Simulation summary

* M-phase (P21/c) ZrO$_2$ (011) film with 8 layers of metal ions and vacuum on both sides, after adsorption of 4 H$_2$O per 38 Å² on each of the two surfaces: r2SCAN+rVV10 (remark: the same calculation in HSE06 missed its lab check; some molecules are loosely bound and turn easily; sensitive to the arrangement of H; the k-mesh can miss a band edge) depth of the bulk valence band maximum below the average of the two surface vacuum levels 5.34 eV
* Pca2_1 Hf$_{0.5}$Zr$_{0.5}$O$_2$ (111) slab in vacuum (5 cation layers), c as the polar axis, Hf layers alternating with Zr layers, 45 Å² surface cell with 4 H$_2$O added to each side and 1 H⁺ removed from the positive side and placed on the negative side: one-shot HSE06 on r2SCAN+rVV10 orbitals and geometries (remark: this method missed its lab check; some molecules are loosely bound and turn easily; sensitive to the arrangement of H; the k-mesh can miss a band edge) IE from the bulk valence band edge (P⁺ face) 6.67 eV, bulk-referenced IP on the negative side of the polarization 5.99 eV
* free-standing (110) slab of tetragonal (P42/nmc) HfO$_2$ with 6 cation layers, Miller indices referred to a 3.6 × 3.6 × 5.2 Å cell, under +3% biaxial strain, clean surfaces, symmetry-constrained: HSE06 on r2SCAN+rVV10 geometries (remark: not checked against measurements; keeps its phase only while its symmetry is held; the k-mesh can miss a band edge) IP (average of both sides) 7.80 eV, mean of the top- and bottom-surface EAs 3.03 eV, calculated band-gap energy (counting any surface states) 4.77 eV